Q: What does DFT (PBE) give for Ge incorporated on the Si sublattice (Ge_Si) (9-fold site) in Ta₅Si₃ (space group Fmmm) (on 1 of 12 sublattice sites)?
A: The density of states within about 0.4 eV of the Fermi energy is 0.347 states/eV per atom.

Task: estimate the DFT (PBEsol) result for the (111) surface of In (space group Im-3m) (4.3 Å film).
Answer: average nearest-neighbour interatomic distance 3.229 Å, distance between the top and bottom atomic planes of the slab 3.387 Å and minimum interatomic distance 3.181 Å